Formula & Symmetry & Case & Theory & Remark & Result & expt. \\
\hline
NbSeTe & - & two-dimensional (2D) nanosheet, -1% in-plane biaxial strain & DFT (PBEsol) & - & density of states within about 0.2 eV of the Fermi energy 0.985 states/eV per atom; E(ε) − E(0) 2.038 meV per atom; average in-plane stress (tensile positive) -0.951 N/m & - \\
LiCaMg2 & P4/mmm & +2.4% biaxial strain in the (001) plane & SCAN & - & density of states within about 0.2 eV of the Fermi energy 0.519 states/eV per atom; half-trace of the in-plane stress tensor (compression negative) 1.064 GPa & - \\
SbBN2 & Pmma & - & vdW-DF & - & density of states within about 0.2 eV of the Fermi energy 0.497 states/eV per atom & - \\
MoPI & P-6m2 & - & PBE+D3(BJ) & - & density of states within about 0.2 eV of the Fermi energy 0.711 states/eV per atom & - \\
InAuO & Cmme & under 12 GPa pressure & DFT (PBEsol) & doubtful: it relaxed to a cell whose proportions differ from the given one's by over 8% & density of states within about 0.2 eV of the Fermi energy 0.124 states/eV per atom & - \\
Au & Fm-3m & - & DFT (PBE) & - & density of states within about 0.2 eV of the Fermi energy 0.294 states/eV per atom; mean magnitude of the group velocity on the Fermi surface 13.23 10⁵ m/s; Hill shear modulus 19.27 GPa; Young's modulus E in the Hill approximation 55.24 GPa; C11 153.6 GPa; C12 131.3 GPa & shear modulus = 28.5 GPa (polycrystal, hard-drawn), Young's modulus = 77 GPa (298 K, commercial purity), C11 = 191 GPa (cubic, 298 K), C12 = 162.98 GPa (single crystal, 296.5 K) \\
NbReS3Te & P3m1 & - & LDA (VWN) & - & density of states within about 0.2 eV of the Fermi energy 0.617 states/eV per atom & - \\
HfTe2 & P-3m1 & - & PBEsol+SOC & - & density of states within about 0.2 eV of the Fermi energy 0.315 states/eV per atom; mean magnitude of the group velocity on the Fermi surface 5.133 10⁵ m/s & - \\
BaTaTe3 & P63/mmc & under 4.5 GPa pressure & DFT (PBEsol) & - & density of states within about 0.2 eV of the Fermi energy 0.435 states/eV per atom & - \\
Rh3Pb2Se2 & R-3m & - & AM05 & - & density of states within about 0.2 eV of the Fermi energy 0.471 states/eV per atom & - \\
VGeSi & Fdd2 & +0.75% strain applied along the [100] axis & DFT (PBEsol) & - & density of states within about 0.2 eV of the Fermi energy 0.640 states/eV per atom; E(ε) − E(0) 0.703 meV per atom; uniaxial stress (tension positive) 2.173 GPa & - \\
Ni2AlSb & P4mm & (100)-plane biaxial strain: +1.5% & DFT (PBE) & - & density of states within about 0.2 eV of the Fermi energy 0.411 states/eV per atom; mean magnitude of the group velocity on the Fermi surface 4.904 10⁵ m/s; half-trace of the in-plane stress tensor (compression negative) 1.182 GPa & - \\
BaSiSb2 & P3m1 & - & DFT (PBEsol) & - & density of states within about 0.2 eV of the Fermi energy 0.857 states/eV per atom; mean magnitude of the group velocity on the Fermi surface 3.417 10⁵ m/s & - \\
YGa3B3 & R3m & - & DFT (r2SCAN) & - & density of states within about 0.2 eV of the Fermi energy 0.249 states/eV per atom & - \\
TaNbN2 & Cm & - & DFT (PBE) & doubtful & density of states within about 0.2 eV of the Fermi energy 0.064 states/eV per atom & - \\
CoAuSn4 & C2/m & - & WC & - & density of states within about 0.2 eV of the Fermi energy 0.587 states/eV per atom; spin polarization around the Fermi energy -3.02 %; max. atomic spin moment ms 0.609 μ_B & - \\
Cr2OTeI2 & Pmm2 & - & rev-vdW-DF2 & - & density of states within about 0.2 eV of the Fermi energy 0.606 states/eV per atom; spin polarization around the Fermi energy 90.77 %; max. atomic spin moment ms 3.327 μ_B & - \\
Ag2InSn & P3m1 & (0001)-plane biaxial strain: -1% & DFT (PBEsol) & doubtful & density of states within about 0.2 eV of the Fermi energy 0.313 states/eV per atom & - \\
Ce3In & Pm-3m & - & WC & - & density of states within about 0.2 eV of the Fermi energy 3.259 states/eV per atom; mean magnitude of the group velocity on the Fermi surface 1.251 10⁵ m/s; spin polarization around the Fermi energy 32.24 %; max. atomic spin moment ms 0.547 μ_B & - \\
IrAgCd4Al2 & R3m & under 15 GPa pressure & DFT (PBEsol) & - & density of states within about 0.2 eV of the Fermi energy 0.257 states/eV per atom & - \\
GeSiCSn & Pmm2 & at 8 GPa & DFT (r2SCAN) & - & density of states within about 0.2 eV of the Fermi energy 0.225 states/eV per atom; mean magnitude of the group velocity on the Fermi surface 9.273 10⁵ m/s & - \\
Hf2Ta3C5 & R-3m & (0001)-plane biaxial strain: -1% & DFT (r2SCAN) & - & density of states within about 0.2 eV of the Fermi energy 0.244 states/eV per atom & - \\
TaNbCN & P3m1 & -0.5% strain applied along the [1-100] axis & DFT (PBEsol) & - & density of states within about 0.2 eV of the Fermi energy 0.504 states/eV per atom; mean magnitude of the group velocity on the Fermi surface 3.751 10⁵ m/s & - \\
InScPI & P4mm & at 1.5 GPa & LDA (VWN) & - & density of states within about 0.2 eV of the Fermi energy 0.130 states/eV per atom & - \\